Simulation summary

TaNbCN (Cm) by BLYP => density of states within about 0.4 eV of the Fermi level 0.316 states/eV per atom
Pd2Ni (I4/mmm), spins alternating (001) planes by r2SCAN => density of states within about 0.4 eV of the Fermi level 1.020 states/eV per atom, largest spin moment on one atom 1.084 μB, energy relative to the ferromagnetic start 21.45 meV per Ni atom
Zr3Bi2As (Cmcm) by r2SCAN => density of states within about 0.4 eV of the Fermi level 0.506 states/eV per atom, shear modulus (Hill average) 64.27 GPa, Young's modulus (Hill average) 159.4 GPa, Poisson's ratio (Hill average) 0.240, longitudinal speed of sound in a polycrystal 4.544 km/s, transverse speed of sound in a polycrystal 2.657 km/s
CuIn6Sb2 (P-62m), P-62m order with 42% unlike pairs by PBEsol => density of states within about 0.4 eV of the Fermi level 0.448 states/eV per atom, energy relative to the P-62m order with 50% unlike pairs 55.30 meV/atom
YCoNi3Sn6 (Cm) by r2SCAN => density of states within about 0.4 eV of the Fermi level 0.543 states/eV per atom
La4Bi3Te (P2/c) by PBEsol => density of states within about 0.4 eV of the Fermi level 0.364 states/eV per atom
MoFe3B4 (P-1) by PBEsol => density of states within about 0.4 eV of the Fermi level 0.756 states/eV per atom, spin polarisation near the Fermi level -27.83 %, largest spin moment on one atom 1.688 μB, energy relative to the Pm order 41.14 meV/atom
Mg2Sc2Pd3Pt9 (Cm), Cm order with 42% unlike pairs by HSE06 => density of states within about 0.4 eV of the Fermi level 0.620 states/eV per atom
TaW3SSe7 (P3m1), -0.5% uniaxial strain along [11-20] by HSE06+D3(BJ) => density of states within about 0.4 eV of the Fermi level 0.144 states/eV per atom
AgInTe2 (Amm2) by HSE06 => density of states within about 0.4 eV of the Fermi level 0.096 states/eV per atom
NbTe3 (P21/m) by LDA => density of states within about 0.4 eV of the Fermi level 0.536 states/eV per atom
Fe2BC3 (Fmm2) by LDA => density of states within about 0.4 eV of the Fermi level 0.562 states/eV per atom, spin polarisation near the Fermi level -21.58 %, largest spin moment on one atom 1.899 μB